DFT results

r²SCAN with HSE06 band edges gives TiPt8/GaN(000-1) (remark: this method failed its lab check) an n-type Schottky barrier of 0.46 eV and a p-type Schottky barrier of 2.69 eV.
DFT (r2SCAN) gives Zr2Rh/H-terminated diamond(001) an interfacial energy of 1.78 J/m².